Computed values

[r2SCAN+rVV10 shifted to the HSE06 gap] orthorhombic Cs2NaBi (No. 63): calculated absorption onset relative to the band gap = 0.19 eV, absorption threshold for vertical transitions at α = 10 μm⁻¹ = 1.71 eV, direct-transition absorption coefficient α(589 nm) = 46 per μm, theoretical maximum power conversion efficiency of a 0.5 μm thick solar cell from direct absorption = 18.7 %
[r2SCAN+rVV10 shifted to the HSE06 gap] monoclinic SrPuCl4 (No. 15): calculated absorption onset relative to the band gap = 0.19 eV, absorption threshold for vertical transitions at α = 10 μm⁻¹ = 2.71 eV, direct-transition absorption coefficient α(589 nm) = 0.40 per μm, theoretical maximum power conversion efficiency of a 0.5 μm thick solar cell from direct absorption = 17.2 %
[r2SCAN shifted to the HSE06 gap] trigonal CaNiIO6 (No. 149): calculated absorption onset relative to the band gap = 0.12 eV, absorption threshold for vertical transitions at α = 10 μm⁻¹ = 2.53 eV, direct-transition absorption coefficient α(589 nm) = 0.00 per μm, theoretical maximum power conversion efficiency of a 0.5 μm thick solar cell from direct absorption = 11.8 %
[r2SCAN+U+rVV10 shifted to the HSE06 gap] orthorhombic K2MoBr4F2 (No. 69): calculated absorption onset relative to the band gap = 0.95 eV, absorption threshold for vertical transitions at α = 10 μm⁻¹ = 3.91 eV, direct-transition absorption coefficient α(589 nm) = 0.00 per μm, theoretical maximum power conversion efficiency of a 0.5 μm thick solar cell from direct absorption = 3.8 %
[r2SCAN+rVV10 shifted to the HSE06 gap] AmCl4 (P-1): calculated absorption onset relative to the band gap = 0.08 eV, absorption threshold for vertical transitions at α = 10 μm⁻¹ = 2.93 eV, direct-transition absorption coefficient α(589 nm) = 0.00 per μm, theoretical maximum power conversion efficiency of a 0.5 μm thick solar cell from direct absorption = 7.2 %
[r2SCAN+rVV10 shifted to the HSE06 gap] IrSb3S6 (P21/m): calculated absorption onset relative to the band gap = 0.22 eV, absorption threshold for vertical transitions at α = 10 μm⁻¹ = 1.95 eV, direct-transition absorption coefficient α(589 nm) = 13 per μm, theoretical maximum power conversion efficiency of a 0.5 μm thick solar cell from direct absorption = 27.2 %
[r2SCAN+U+rVV10 shifted to the HSE06 gap] Ti3IBr7 (P1): calculated absorption onset relative to the band gap = 0.00 eV, absorption threshold for vertical transitions at α = 10 μm⁻¹ = 1.53 eV, direct-transition absorption coefficient α(589 nm) = 0.00 per μm, theoretical maximum power conversion efficiency of a 0.5 μm thick solar cell from direct absorption = 21.4 %
[r2SCAN+U shifted to the HSE06 gap] orthorhombic FeIn2SbO7 (No. 74): calculated absorption onset relative to the band gap = 1.10 eV, absorption threshold for vertical transitions at α = 10 μm⁻¹ = 3.66 eV, direct-transition absorption coefficient α(589 nm) = 0.00 per μm, theoretical maximum power conversion efficiency of a 0.5 μm thick solar cell from direct absorption = 4.1 %
[r2SCAN+rVV10 shifted to the HSE06 gap] tetragonal Tl3Ge2Br2Cl5 (No. 139): calculated absorption onset relative to the band gap = 0.01 eV, absorption threshold for vertical transitions at α = 10 μm⁻¹ = 2.46 eV, direct-transition absorption coefficient α(589 nm) = 5.7 per μm, theoretical maximum power conversion efficiency of a 0.5 μm thick solar cell from direct absorption = 28.3 %
[r2SCAN+U shifted to the HSE06 gap] Li2Mn3RhO8 (C2/m): calculated absorption onset relative to the band gap = 0.76 eV, absorption threshold for vertical transitions at α = 10 μm⁻¹ = 3.21 eV, direct-transition absorption coefficient α(589 nm) = 0.00 per μm, theoretical maximum power conversion efficiency of a 0.5 μm thick solar cell from direct absorption = 8.7 %
[r2SCAN+U shifted to the HSE06 gap] monoclinic Li5Co3O8 (No. 12): calculated absorption onset relative to the band gap = 0.05 eV, absorption threshold for vertical transitions at α = 10 μm⁻¹ = 2.51 eV, direct-transition absorption coefficient α(589 nm) = 0.00 per μm, theoretical maximum power conversion efficiency of a 0.5 μm thick solar cell from direct absorption = 15.6 %
[r2SCAN shifted to the HSE06 gap] orthorhombic RhSbS3 (No. 62): calculated absorption onset relative to the band gap = 0.63 eV, absorption threshold for vertical transitions at α = 10 μm⁻¹ = 2.04 eV, direct-transition absorption coefficient α(589 nm) = 16 per μm, theoretical maximum power conversion efficiency of a 0.5 μm thick solar cell from direct absorption = 16.1 %
[r2SCAN+rVV10 shifted to the HSE06 gap] triclinic Ca3AlP3 (No. 2): calculated absorption onset relative to the band gap = 0.21 eV, absorption threshold for vertical transitions at α = 10 μm⁻¹ = 2.89 eV, direct-transition absorption coefficient α(589 nm) = 0.00 per μm, theoretical maximum power conversion efficiency of a 0.5 μm thick solar cell from direct absorption = 10.1 %
[r2SCAN+U shifted to the HSE06 gap] Sr3Ti2VO9 (C2/m): calculated absorption onset relative to the band gap = 1.45 eV, absorption threshold for vertical transitions at α = 10 μm⁻¹ = 3.64 eV, direct-transition absorption coefficient α(589 nm) = 0.00 per μm, theoretical maximum power conversion efficiency of a 0.5 μm thick solar cell from direct absorption = 1.5 %
[r2SCAN+rVV10 shifted to the HSE06 gap] triclinic C32H16I2N8Sn (No. 2): calculated absorption onset relative to the band gap = 0.02 eV, absorption threshold for vertical transitions at α = 10 μm⁻¹ = 1.45 eV, direct-transition absorption coefficient α(589 nm) = 2.0 per μm, theoretical maximum power conversion efficiency of a 0.5 μm thick solar cell from direct absorption = 31.2 %
[r2SCAN+rVV10 shifted to the HSE06 gap] NaBi2PaS6 (R3): calculated absorption onset relative to the band gap = 0.25 eV, absorption threshold for vertical transitions at α = 10 μm⁻¹ = 2.83 eV, direct-transition absorption coefficient α(589 nm) = 0.00 per μm, theoretical maximum power conversion efficiency of a 0.5 μm thick solar cell from direct absorption = 8.7 %
[r2SCAN shifted to the HSE06 gap] monoclinic RbV5S8 (No. 8): calculated absorption onset relative to the band gap = 0.10 eV, absorption threshold for vertical transitions at α = 10 μm⁻¹ = 1.68 eV, direct-transition absorption coefficient α(589 nm) = 32 per μm, theoretical maximum power conversion efficiency of a 0.5 μm thick solar cell from direct absorption = 29.3 %
[r2SCAN+U shifted to the HSE06 gap] rhombohedral Ba4CoRe2O12 (No. 166): calculated absorption onset relative to the band gap = 0.36 eV, absorption threshold for vertical transitions at α = 10 μm⁻¹ = 3.15 eV, direct-transition absorption coefficient α(589 nm) = 0.00 per μm, theoretical maximum power conversion efficiency of a 0.5 μm thick solar cell from direct absorption = 6.3 %
[r2SCAN+rVV10 shifted to the HSE06 gap] monoclinic LaBiS3 (No. 11): calculated absorption onset relative to the band gap = 0.39 eV, absorption threshold for vertical transitions at α = 10 μm⁻¹ = 2.76 eV, direct-transition absorption coefficient α(589 nm) = 0.12 per μm, theoretical maximum power conversion efficiency of a 0.5 μm thick solar cell from direct absorption = 14.5 %
[r2SCAN+rVV10 shifted to the HSE06 gap] orthorhombic K2SnAs2 (No. 72): calculated absorption onset relative to the band gap = 0.36 eV, absorption threshold for vertical transitions at α = 10 μm⁻¹ = 2.41 eV, direct-transition absorption coefficient α(589 nm) = 1.7 per μm, theoretical maximum power conversion efficiency of a 0.5 μm thick solar cell from direct absorption = 18.0 %
[r2SCAN+rVV10 shifted to the HSE06 gap] Os2NBr8 (C2/m): calculated absorption onset relative to the band gap = 0.06 eV, absorption threshold for vertical transitions at α = 10 μm⁻¹ = 0.87 eV, theoretical maximum power conversion efficiency of a 0.5 μm thick solar cell from direct absorption = 24.4 %
[r2SCAN+rVV10 shifted to the HSE06 gap] orthorhombic Cs2CaMgAs2 (No. 72): calculated absorption onset relative to the band gap = 0.41 eV, absorption threshold for vertical transitions at α = 10 μm⁻¹ = 2.90 eV, direct-transition absorption coefficient α(589 nm) = 0.00 per μm, theoretical maximum power conversion efficiency of a 0.5 μm thick solar cell from direct absorption = 11.2 %
[r2SCAN+rVV10 shifted to the HSE06 gap] monoclinic SnBS3 (No. 14): calculated absorption onset relative to the band gap = 0.21 eV, absorption threshold for vertical transitions at α = 10 μm⁻¹ = 2.93 eV, direct-transition absorption coefficient α(589 nm) = 0.00 per μm, theoretical maximum power conversion efficiency of a 0.5 μm thick solar cell from direct absorption = 10.4 %
[r2SCAN shifted to the HSE06 gap] orthorhombic GeRuS (No. 31): calculated absorption onset relative to the band gap = 0.33 eV, absorption threshold for vertical transitions at α = 10 μm⁻¹ = 2.02 eV, direct-transition absorption coefficient α(589 nm) = 15 per μm, theoretical maximum power conversion efficiency of a 0.5 μm thick solar cell from direct absorption = 21.9 %
[r2SCAN+rVV10 shifted to the HSE06 gap] monoclinic K2LaPuSe4 (No. 10): calculated absorption onset relative to the band gap = 0.31 eV, absorption threshold for vertical transitions at α = 10 μm⁻¹ = 2.53 eV, direct-transition absorption coefficient α(589 nm) = 0.00 per μm, theoretical maximum power conversion efficiency of a 0.5 μm thick solar cell from direct absorption = 12.7 %
[r2SCAN shifted to the HSE06 gap] monoclinic SrCeTcN4 (No. 11): calculated absorption onset relative to the band gap = 0.12 eV, absorption threshold for vertical transitions at α = 10 μm⁻¹ = 1.97 eV, direct-transition absorption coefficient α(589 nm) = 12 per μm, theoretical maximum power conversion efficiency of a 0.5 μm thick solar cell from direct absorption = 22.9 %
[r2SCAN+rVV10 shifted to the HSE06 gap] orthorhombic K2EuMgSb2 (No. 26): calculated absorption onset relative to the band gap = 0.01 eV, absorption threshold for vertical transitions at α = 10 μm⁻¹ = 1.88 eV, direct-transition absorption coefficient α(589 nm) = 6.0 per μm, theoretical maximum power conversion efficiency of a 0.5 μm thick solar cell from direct absorption = 30.9 %
[r2SCAN+rVV10 shifted to the HSE06 gap] monoclinic TiGeSe6 (No. 12): calculated absorption onset relative to the band gap = 0.11 eV, absorption threshold for vertical transitions at α = 10 μm⁻¹ = 1.51 eV, direct-transition absorption coefficient α(589 nm) = 41 per μm, theoretical maximum power conversion efficiency of a 0.5 μm thick solar cell from direct absorption = 27.1 %
[r2SCAN shifted to the HSE06 gap] PdAuF5 (P-1): calculated absorption onset relative to the band gap = 0.28 eV, absorption threshold for vertical transitions at α = 10 μm⁻¹ = 2.39 eV, direct-transition absorption coefficient α(589 nm) = 0.28 per μm, theoretical maximum power conversion efficiency of a 0.5 μm thick solar cell from direct absorption = 17.2 %
[r2SCAN+rVV10 shifted to the HSE06 gap] monoclinic RbCuZrSe3 (No. 11): calculated absorption onset relative to the band gap = 0.66 eV, absorption threshold for vertical transitions at α = 10 μm⁻¹ = 2.45 eV, direct-transition absorption coefficient α(589 nm) = 6.5 per μm, theoretical maximum power conversion efficiency of a 0.5 μm thick solar cell from direct absorption = 19.8 %
[r2SCAN+U shifted to the HSE06 gap] triclinic ZnIn2CrO6 (No. 1): calculated absorption onset relative to the band gap = 0.16 eV, absorption threshold for vertical transitions at α = 10 μm⁻¹ = 2.59 eV, direct-transition absorption coefficient α(589 nm) = 0.00 per μm, theoretical maximum power conversion efficiency of a 0.5 μm thick solar cell from direct absorption = 11.6 %
[r2SCAN shifted to the HSE06 gap + spin-orbit coupling] orthorhombic Tl3PbI5 (No. 19): calculated absorption onset relative to the band gap = 0.00 eV, absorption threshold for vertical transitions at α = 10 μm⁻¹ = 2.68 eV, direct-transition absorption coefficient α(589 nm) = 0.00 per μm, theoretical maximum power conversion efficiency of a 0.5 μm thick solar cell from direct absorption = 12.0 %